DFT results

[rev-vdW-DF2] VSi (P213): mean atomic volume = 13.3 Å^3/atom
[HSE06+BSE] tetragonal SiS2 (I-42d), biaxially strained by +0.8% in the (100) plane: real part of the complex refractive index at 589 nm with excitonic effects = 2.500